DFT results

1. PbIn [Pm-3m]: DFT (PBE) mass per unit volume 8.944 g/cm^3, ⟨dNN⟩ 3.386 Å, lattice constant a 3.910 Å, mean bond length between the In site and its 8 nearest neighbours 3.386 Å
2. ZrSnSe4, sheet: revPBE N(E) within ~0.2 eV of EF 0.190 states/eV per atom
3. LiTlI₂ [P4/mmm]: MACE-MPA-0 (machine-learned potential) minimum optical phonon frequency ω_min at the Γ point (imaginary modes negative) -162.1 cm⁻¹
4. BiCd₃NAs₂ [P-6m2]: DFT (PBE) volume per atom 27.5 Å^3/atom